e + BiCl2 → Cl + BiCl+ + 2e (dissociative ionization, gas phase) by PBE0-D3(BJ)//ωB97X-D3(BJ) (remark: not checked against measurements) → thermochemical threshold energy at 0 K 11.00 eV
in-layer Ni interstitial in free-standing InSe monolayer by rev-vdW-DF2 → most stable charge with Fermi level in mid gap 0.00 e
the Al vacancy on Al-terminated C15 Al2Lu(111), ideal cut, lowest-energy termination by r²SCAN (remark: this method missed its lab check on pure metals' adatoms) → migration barrier 0.79 eV, activation energy of diffusion, formation plus migration (stoichiometric crystal at 300 °C) 1.83 eV
W substituting for Ir at the Σ3 (111)[1-10] symmetric tilt grain boundary in CsCl-type IrAl, substituting on the most open Ir site, one solute atom per 0.62 nm² by r²SCAN (remark: not checked against measurements) → segregation energy from a substitutional site in bulk IrAl (negative if bound) 0.37 eV
gas-phase reaction [AlHMe2]2 → 2 AlHMe2 by a collision-limit estimate on CCSD(T)//PBE0-D3(BJ) (remark: not checked against measurements) → log10 of an upper bound on the high-pressure rate constant in s⁻¹ (200 °C) 3.4, log10 of an upper bound on the high-pressure rate constant in s⁻¹ (300 °C) 6.2, log10 of an upper bound on the high-pressure rate constant in s⁻¹ (400 °C) 8.1
reaction Rh(C2H4)2(acac)* → Rh(CH3C(O)CHC(CH2)O)(C2H4)2* + H* on Rh(111) precovered with 23.5 B per nm², 1.57 nm² cell, acac: acetylacetonate by r2SCAN+rVV10//rev-vdW-DF2 (remark: the same calculation in rev-vdW-DF2 missed its lab check on clean surfaces' barriers; the layer has a lower arrangement that the search missed; the search may have missed a lower arrangement of the layer; the slab's lower magnetic state isn't used) → energy of the transition state relative to the gas-phase reactant -0.83 eV
O vacancy near the amorphous ZrO2/amorphous Al2O3 interface, a-Al2O3 side, 5.2 Å from interface 2, site with 3 Al nearest neighbors by TASK (remark: one site in one model; a lower structure may be missing; the same calculation in HSE06 missed its lab check) → effective correlation energy U (charge +1) -1.11 eV
reaction Ta((CH3)3CN)(N(CH3)2)3(NH3)* → Ta((CH3)3CN)(N(CH3)2)3(NH2)* + H* on N-terminated ε-TaN(10-11) by harmonic transition-state theory on RPBE//rev-vdW-DF2 (remark: further bonds break past the saddle) → log10 of the forward rate constant in s⁻¹ (200 °C) 9.6, log10 of the forward rate constant in s⁻¹ (300 °C) 10.3, log10 of the forward rate constant in s⁻¹ (400 °C) 10.7, log10 of the backward rate constant in s⁻¹ (300 °C, per site at unit coverages) -4.8
gas-phase reaction LaCp3(NMe3) → LaCp3 + NMe3 by a collision-limit estimate on r2SCAN-D4//PBE0-D3(BJ) (remark: not checked against measurements) → log10 of an upper bound on the high-pressure rate constant in s⁻¹ (200 °C) 10.9, log10 of an upper bound on the high-pressure rate constant in s⁻¹ (300 °C) 12.3
amorphous silicon oxyfluoride (SiOF) whose F atomic fraction is 7% (represented by Si36F8O68), reaction Si-O + HCl → Si-Cl + H-O of one molecule with one Si-O bond, one representative site, d(Si–O) = 1.62 Å, ∠Si–O–Si = 142°, attacked Si bound to 4 O, leaving O to 2 Si by r2SCAN on r2SCAN+rVV10 geometries (remark: the same calculation in r2SCAN+rVV10 missed its lab check on reaction energies; the glass is a bond-switching model) → reaction energy (from the free gas and the empty glass, negative if favourable) 1.26 eV
gas-phase reaction Al(CH3CH(CH2)CH3)2(CH3) → Al(CH3CH(CH2)CH3)(CH3)2 + CH3CHCH2 by rev-vdW-DF2//PBE0-D3(BJ) (remark: not checked against measurements) → reaction enthalpy at 298 K 73.2 kJ/mol
fcc Rh(111) / L10 TiAl(101) junction, from bottom to top, interface supercell of 13:6 surface cells, strain no more than 1%, close-packed rows 16° off those of the crystal before by r²SCAN (remark: an idealized interface) → interlayer spacing (between the lower Rh and the upper TiAl) 2.11 Å, shortest Rh-Al distance (between the lower Rh and the upper TiAl) 2.36 Å, shortest Rh-Ti distance (between the lower Rh and the upper TiAl) 2.29 Å
Cl-terminated Si0.5Ge0.5(100)-(2×1) with one Cl per dimer atom, etch step (*Ge)SiCl3 + *Ge-Cl → *Ge-*Ge + SiCl4(g), where the two that stay were already bonded before the step (SiCl4 leaving, with a neighbour's Cl; once the site has reacted with 2 HCl), Si center with bond distances of 2.03, 2.03 and 2.04 Å to Cl and 2.43 Å to Ge before reaction, 2.43 Å bond cleaved, 1.22 nm² simulation cell by HSE06-D3(BJ)//r2SCAN+rVV10 with a ωB97M-V cluster correction (remark: r2SCAN+rVV10 missed its lab check on desorption; a better way to the gas may need less; includes the strain of a crowded layer; may include the relief of strain in an etched pit; one random arrangement of the alloy) → desorption energy of the gaseous product 0.61 eV
the gas-phase dissociation CF3CH2CH3 → CH3CHCF3 + H, parent molecule: 1,1,1-trifluoropropane by B2GP-PLYP-D3(BJ)//ωB97X-D3(BJ) (remark: not checked against measurements) → bond dissociation energy at 0 K 4.20 eV
hydroxylated hexagonal La2O3(0001), with 10.0 OH per nm², C atom (in C6H16HfN2; bonded to 2 H, N and C; one of 2 alike) of the adsorbed product of the step O-H* + O-Hf(NEtMe)3* → (O)2Hf(NEtMe)2* + HNEtMe (earlier: Hf(NEtMe)4 binds at O-H and loses NEtMe as HNEtMe), coverage 0.83 per nm² by r2SCAN on r2SCAN+rVV10 geometries (remark: one of several forms of this termination; the surface is metastable, as it has a lower form; the product may have lower forms; a little less sure, as it converged slowly) → Bader charge of C (with the core hole, counting its charge) -0.73 e, adsorbate's gain of Bader electrons with the core hole (which overstates the charge transfer) 0.14
clean TiN(100), reaction [C2H3O2]* + MoCp2H2 → H* + [C2H3O2]MoH(C5H5)2* (MoCp2H2 = bis(cyclopentadienyl)dihydridomolybdenum) at a full inhibitor layer of acetic acid (bound by AcOH → C2H3O2* + ½ H2; 5.6 per nm²), at a gas pressure of 10 Pa, in a 1.78 nm² simulation cell by transition-state theory on r2SCAN+rVV10 (remark: not checked against measurements; a higher saddle may lie on the way; an unconfirmed saddle; with estimated vibrations) → Arrhenius activation energy of the reaction from the adsorbed state (250 °C) 3.17 eV, log10 of the prefactor of the reaction from the adsorbed state in s⁻¹ (250 °C) 12.3, log10 of the rate constant of the reaction from the adsorbed state in s⁻¹ (250 °C) -18.3, log10 of the reverse rate constant in s⁻¹ (250 °C) 1.9, log10 of the forward rate per site in s⁻¹, ignoring the reverse reaction (250 °C) -26.9
amorphous InGaZnO4, Ga atom (neighbours O at 1.82, 1.84, 1.85 and 1.90 Å; nearest metal Ga at 3.01 Å; 3.55 Å from the defect) at interstitial H (charge +1; as a hydroxyl; nearest metals Ga at 2.4 Å, In at 2.6 Å, Ga at 2.8 Å, Ga at 2.9 Å and Zn at 3.0 Å) by r2SCAN ΔSCF (remark: not checked against measurements; a learned potential made the glass; includes a lasting rearrangement of the glass; without the cell's charged background, about 0.2 eV higher per unit of positive charge) → core-level Ga 2p binding-energy shift (relative to its element's mean in the defect-free film) 0.29 eV
antiperovskite AlLa3N, geometry optimized at the r²SCAN level by r2SCAN with spin–orbit coupling + Boltzmann transport with a constant relaxation time (remark: the same calculation in r2SCAN missed its lab check on Hall coefficients for a constant mean free path; without dispersion, so weakly bound layers or chains may lie too far apart) → ordinary weak-field Hall coefficient at 295 K (negative if electron-like) -3.25 ×10⁻¹⁰ m³/C
O_i defect in a TiN(001)/a-HfO2/TiN(001) capacitor stack with an added O areal density of 5.2 nm⁻², 1.8 Å from the outermost atomic plane of the electrode at interface 2, 8.6×10¹³ cm⁻² by HSE (remark: one site in one model; the defect moves or rebonds away from this site; includes a wider rearrangement of the stack; not checked against measurements) → formation energy at the electrode's Fermi level (against O2 molecules) -1.50 eV
amorphous Ga-Zn oxide (Ga:Zn = 2:1), O atom (bonded to 1 Ga and 3 Zn at 1.91 to 2.10 Å), defect-free, quenched sample 1 by r2SCAN with semicore states (remark: such values missed their lab check; a learned potential made the glass; the sign means little, as η is near 1) → quadrupole coupling C_Q of ¹⁷O -1.29 MHz
clean amorphous HfO2 surface, ligand transfer O* + NbCl5 → O-NbCl4* + Cl*, which hands Cl to a top Hf atom (originally bonded to 5 O), surface unit cell of 1.19 nm² by ωB97M-V//r2SCAN+rVV10 (remark: not checked against measurements; one patch of a glass that a learned potential made) → adsorption energy before reaction (negative if bound) -3.58 eV, reaction energy (from the separated reactants to the product) -3.63 eV
reaction of adsorbed Al(N(CH3)2) with adsorbed H to form adsorbed Al and adsorbed HN(CH3)2 on the Al/Ni-terminated NiAl(110) surface by harmonic transition-state theory on RPBE//rev-vdW-DF2 (remark: the saddle is only one stage's, and another may be higher; DFT didn't follow the whole path) → log10 of the forward rate constant in s⁻¹ (200 °C, per site at unit coverages) -4.7, log10 of the forward rate constant in s⁻¹ (300 °C, per site at unit coverages) -1.7, log10 of the forward rate constant in s⁻¹ (400 °C, per site at unit coverages) 0.4, log10 of the backward rate constant in s⁻¹ (300 °C, per site at unit coverages) 8.3
gaseous HfMe(NMe2), name: (dimethylamido)(methyl)hafnium by ωB97M-V//ωB97X-D3(BJ) (remark: more diffuse functions might bind the anion more) → Hf 5d share of the extra electron's orbital in the relaxed anion 91 %, share of the extra electron's orbital in the relaxed anion that lies outside the free atoms' occupied shells 7 %, root-mean-square radius of the extra electron's orbital in the relaxed anion 1.8 Å
interstitially incorporated Ru in amorphous HfO2, total charge -1, E_F halfway between the band edges, sample mean over cells with the metal at each cell's lowest-energy site by DD-PBE0 on r2SCAN geometries (remark: not checked against measurements; a learned potential made the glass; the glass settled further in some cells) → solution energy (against a free Ru atom) -0.83 eV
non-crystalline In-Ga oxide of metal composition In:Ga = 3:1, O atom (bonded to 3 In and 1 Ga; 3.07 Å from the defect) at interstitial H (charge -1; as a hydroxyl; nearest metals In at 2.6 Å, In at 2.6 Å, In at 2.7 Å, Ga at 2.8 Å and Ga at 2.9 Å) by r²SCAN (remark: not checked against measurements; a learned potential made the glass; it may ionize in a larger cell; metals trap two of the electrons, and in HSE06 such forms are almost never as stable as charge +1; without the cell's charged background, about 0.2 eV higher per unit of positive charge; with the core hole its sign may differ) → initial-state O 1s binding-energy shift (relative to its element's mean in the defect-free film) 0.35 eV, initial-state O 1s binding-energy shift (relative to the same atom without the defect) -0.17 eV
unsupported 12-cation-layer (011) slab cleaved from ferroelectric o-Hf0.5Zr0.5O2 (Pca21), P ∥ c, alt. Hf/Zr planes, 1×2 cell, 1 O²⁻ per 75 Å² relocated from (−) face to (+) face by r2SCAN+rVV10 (remark: not checked against measurements) → effective coordination number in cation layer 7 (counted from the polarization's positive face) 6.8, effective coordination number in cation layer 8 (counted from the polarization's positive face) 6.8, effective coordination number in cation layer 9 (counted from the polarization's positive face) 6.8, effective coordination number in cation layer 10 (counted from the polarization's positive face) 6.6, effective coordination number in cation layer 11 (counted from the polarization's positive face) 6.4, effective coordination number in cation layer 12 (counted from the polarization's positive face) 5.0
elementary step SiHF2* + * → SiHF* + F* on Ir(211) by harmonic transition-state theory on RPBE//rev-vdW-DF2 → log10 of the forward rate constant in s⁻¹ (200 °C) 2.3, log10 of the forward rate constant in s⁻¹ (300 °C) 4.1, log10 of the forward rate constant in s⁻¹ (400 °C) 5.4, log10 of the backward rate constant in s⁻¹ (300 °C, per site at unit coverages) 7.7
tetragonal ordered Ge0.25Si0.75 (P-4m2), palladium interstitial, ordered phase of the alloy by r2SCAN with HSE06 band edges (remark: a lower state may be missing; a further charge may be stable; this method missed its lab check) → only stable charge 0.00 e
a-InGaZnO (In:Ga:Zn = 1:3:6), O atom (bonded to 1 In and 3 Zn; 2.52 Å from the defect) at interstitial H (charge -1; as a hydroxyl; nearest metals Zn at 2.4 Å, Zn at 2.4 Å, In at 2.6 Å, Zn at 2.7 Å and Zn at 2.7 Å) by r²SCAN (remark: not checked against measurements; a learned potential made the glass; metals trap two of the electrons, and in HSE06 such forms are almost never as stable as charge +1; without the cell's charged background, about 0.2 eV higher per unit of positive charge; with the core hole its sign may differ) → initial-state O 1s binding-energy shift (relative to its element's mean in the defect-free film) 0.11 eV, initial-state O 1s binding-energy shift (relative to the same atom without the defect) -0.61 eV
cubic strontium titanium trioxide, substitutional yttrium on the titanium site, atoms exchanged with reservoirs of the pure elements by r2SCAN with HSE06 band edges (remark: not checked against measurements) → formation energy with Fermi level in mid gap 2.06 eV, most stable charge with Fermi level in mid gap -1 e
the gas-phase oxidative addition Rh(hfac)(CO) + SiH4 → RhH(SiH3)(hfac)(CO), hfac: hexafluoroacetylacetonate by ωB97X-D3(BJ) → Hirshfeld charge on the Rh in the product 0.28 e
non-crystalline In-Zn oxide of metal composition In:Zn = 1:3, Zn atom (neighbours O at 1.93, 1.98 and 2.00 Å; H at 1.69 Å; nearest metal Zn at 2.83 Å; 1.69 Å from the defect) at an O vacancy holding one H (charge +1; as H on metal; the missing O was bonded to 1 In and 3 Zn; nearest metals Zn at 1.9 Å, Zn at 2.0 Å, In at 2.3 Å, Zn at 2.4 Å and Zn at 3.1 Å) by r²SCAN (remark: such values missed their lab check; a learned potential made the glass) → quadrupole coupling C_Q of ⁶⁷Zn 9.2 MHz, field-gradient asymmetry η 0.42